Calculated properties

When SiCH3 on Si-terminated TaSi2(10-12) is calculated with rev-vdW-DF2 (remark: this method missed its lab check), the ΔEf (vs. CH4(g), SiH4(g), H2(g)) is -0.57 eV.
We ran DD-PBE0 on N on O's site in amorphous In-Zn oxide (In:Zn = 5:1) (at an O site originally bonded to Zn at 1.87 Å, Zn at 1.91 Å, In at 2.03 Å, Fermi level at the conduction band minimum, against ½N2 and ½O2) (remark: a learned potential made the glass; not checked against measurements, and a related check on crystals missed; one site in one model) and found that its ΔEf (charge +1) is 4.97 eV and its ΔEf (charge -1) is 4.32 eV.
When Ni(iPr-dad) adsorbed on Al/Ni-terminated NiAl(110) (iPr-dad: 1,4-diisopropyl-1,4-diazabutadiene) is calculated with optB88-vdW//rev-vdW-DF2 (remark: the same calculation in rev-vdW-DF2 missed its lab check), the ΔE_form (ref. Ni(s), CH4(g), NH3(g), H2(g)) is 6.59 eV.
When CH3C* on W(110) is calculated with r²SCAN+rVV10//rev-vdW-DF2 (remark: the same calculation in rev-vdW-DF2 missed its lab check), the formation energy referenced to gas-phase CH4 and H2 is 0.41 eV.
When amorphous InGaZnO4 containing one interstitial N2 molecule (vs. gas-phase N2, Fermi level set to the CB edge, site by a void, relaxed structure for q = 0: N2 molecule, zero metal coordination on each N) is calculated with HSE (remark: a learned potential made the glass; not checked against measurements; without dispersion; one site in one model; includes a lasting rearrangement of the glass), the ΔEf (charge 0) is 1.40 eV.
When IrO(CH2CHCH2) adsorbed on Ir(211) is calculated with optB88-vdW//rev-vdW-DF2 (remark: the same calculation in rev-vdW-DF2 missed its lab check), the ΔE_form (ref. Ir(s), CH4(g), H2O(g), H2(g)) is 2.01 eV.
We ran RPBE//rev-vdW-DF2 on Mo(PF3)5 adsorbate on the silicon-terminated (112) face of tetragonal-phase MoSi2 (remark: the same calculation in rev-vdW-DF2 missed its lab check) and found that its ΔE_form (ref. Mo(s), HF(g), PH3(g), H2(g)) is -5.99 eV.
When self-trapped holes (a peroxide at charge +2) in amorphous In-Ga-Zn oxide (In:Ga:Zn = 2:1:2) (on atoms within a few Å of an O site at the top of the valence band, originally bonded to Zn at 1.98 Å, In at 2.13 Å, In at 2.14 Å, Fermi level at the conduction band minimum, against the perfect film) is calculated with HISS (remark: a learned potential made the glass; not checked against measurements, and a related check on crystals missed; one site in one model), the ΔEf (charge +2) is 3.03 eV.
We ran rev-vdW-DF2 on SiH2N(CH3)2 on Si-terminated TiSi(210) (b < c < a setting) (remark: this method missed its lab check) and found that its E_f (vs. CH4(g), NH3(g), SiH4(g), H2(g)) is -0.02 eV.
When interstitial O atom in the vicinity of the a-HfO2/a-In3GaZn2O8 interface (2.8 Å into the amorphous HfO2 from interface 1, bonded to 3 Hf + 1 O at charge +2, bonded to 3 Hf at charge -2, Fermi level at the VBM of amorphous In3GaZn2O8, against O2 molecules) is calculated with HSE (remark: one site in one model; the defect moves or rebonds away from this site; a charge may be bound only by the small cell; not checked against measurements), the ΔEf, charge state +1 is 1.11 eV.
We ran r²SCAN+rVV10//rev-vdW-DF2 on OH/RhSi(011) (MnP-type, Si-terminated, axes b < a < c) (remark: the same calculation in rev-vdW-DF2 missed its lab check) and found that its formation energy referenced to gas-phase H2O and H2 is -1.35 eV.
We ran rev-vdW-DF2 on CH2NCH adsorbed on Hf/N-terminated HfN(100) (remark: this method missed its lab check; the program warned about an electronic state) and found that its ΔEf (vs. CH4(g), NH3(g), H2(g)) is 2.58 eV.
When cyclo[C(C(C)(CH))CHCHC(CH2)CHCH] adsorbed on Ru(0001) is calculated with rev-vdW-DF2 (remark: this method missed its lab check), the formation energy referenced to gas-phase CH4 and H2 is 8.50 eV.
When PF/IrAl(110) with mixed Al/Ir termination is calculated with r²SCAN+rVV10//rev-vdW-DF2 (remark: the same calculation in rev-vdW-DF2 missed its lab check; an adsorbate has partly split), the ΔEf (vs. HF(g), PH3(g), H2(g)) is -2.11 eV.
When the O-site N dopant in amorphous InGaZnO (In/Ga/Zn = 5/1/3) (in place of an O atom that was bonded to Zn at 1.91 and 1.99 Å and In at 2.25 Å, Fermi level at the bottom of the conduction band, with 1/2 N2 and 1/2 O2 as references) is calculated with r²SCAN (remark: a learned potential made the glass; not checked against measurements, and a related check on crystals missed; a single hole may be bound too weakly; one site in one model), the ΔEf (charge 0) is 4.54 eV.
When the SiOC(CH3)(CHC(CH3)(O)) adsorbate on the Si-terminated IrSi(011) slab (bulk lattice constants b < a < c) is calculated with RPBE//rev-vdW-DF2 (remark: the same calculation in rev-vdW-DF2 missed its lab check), the E_f (vs. CH4(g), H2O(g), SiH4(g), H2(g)) is 4.99 eV.